Computed values

According to PET-OMat-S (machine-learned potential), a neutral Si-on-Co antisite (6-fold site) in rhombohedral Zr4Co7Ge3Si3 (No. 160) (34-atom host supercell, chemical potentials taken from the elemental phases) has a formation energy E_f of 2.02 eV.
At the r2SCAN+D4 level, a neutral Al-on-B antisite in rhombohedral Ga2Al3BN6 (No. 146) (48-atom host supercell, chemical potentials taken from the elemental phases) shows a formation energy E_f of -1.79 eV.
At the PBEsol level, a neutral Al-on-Ga antisite in monoclinic Li3AlGa2O6 (lithium aluminum gallium oxide) (No. 12) (36-atom host supercell, chemical potentials taken from the elemental phases) shows a formation energy E_f of -2.98 eV.
At the AM05 level, a neutral native In interstitial in cubic Mg-In-Bi compound MgInBi (No. 216) (24-atom host supercell, chemical potentials taken from the elemental phases) (remark: doubtful: it includes the strain energy of another functional's geometry) shows a formation energy E_f of 0.70 eV.
At the MS-B86bl level, a neutral In-on-Pd antisite (site 1 of 5) in tetragonal W-Pd-In compound WPd12In3 (No. 123) (32-atom host supercell, chemical potentials taken from the elemental phases) (remark: doubtful: it includes the strain energy of another functional's geometry) shows a formation energy E_f of 0.98 eV.
According to PBEsol, a neutral Sr vacancy (site 2 of 4) in Sr6IrRh (Amm2) (24-atom cell, from the pure elements) has a formation energy E_f of 2.05 eV.
According to PBEsol, a neutral Pt vacancy (5-fold site) in La2Pt3AgSn4 (P-4m2) (30-atom cell, from the pure elements) has a formation energy E_f of 1.67 eV.
According to LDA, a neutral Li interstitial defect in rhombohedral potassium tantalate (KTaO3) (No. 148) (40-atom host supercell, chemical potentials taken from the elemental phases) (remark: doubtful: it includes the strain energy of another functional's geometry) has a formation energy E_f of 0.24 eV.
According to PBEsol, a neutral W vacancy (site 2 of 2) in Hf2ZrW3C6 (C2/m) (24-atom cell, from the pure elements) has a formation energy E_f of 4.31 eV.
According to PET-OMat-S (machine-learned potential), a neutral Ru vacancy (14-fold site) in Ta5Ru6Cu (Immm) (24-atom cell, from the pure elements) has a formation energy E_f of 1.67 eV.
According to PBEsol, a neutral Ga-on-Hf antisite in tetragonal Sc-Hf-Ga compound Sc2HfGa5 (No. 107) (64-atom host supercell, chemical potentials taken from the elemental phases) has a formation energy E_f of 0.91 eV.
At the r2SCAN level, the neutral Se vacancy in rhombohedral NaLaSe2 (sodium lanthanum selenide) (No. 166) (52-atom host supercell, chemical potentials taken from the elemental phases) (remark: doubtful: the run may have ended in a false, metastable or unconverged electronic or spin state) shows a formation energy E_f of 5.02 eV.
According to r2SCAN, the neutral O vacancy (next to 2 Fe) in tetragonal barium iron tantalate (Ba2FeTaO6) (No. 123) (30-atom host supercell, chemical potentials taken from the elemental phases) (remark: not the ground state) has a formation energy E_f of 3.96 eV.
At the SG4 level, a neutral Te-on-S antisite in Mg2STe (I-42d) (32-atom cell, from the pure elements) shows a formation energy E_f of 1.29 eV.
At the PET-OMat-S (machine-learned potential) level, a neutral Sc-on-Mn antisite in ScMnRh6 (Pmmm) (32-atom cell, from the pure elements) shows a formation energy E_f of -1.94 eV.
At the PET-OMat-S+D3(BJ) (machine-learned potential) level, a neutral native Sn interstitial in orthorhombic CaSn2S5 (calcium tin sulfide) (No. 59) (32-atom host supercell, chemical potentials taken from the elemental phases) shows a formation energy E_f of -0.65 eV.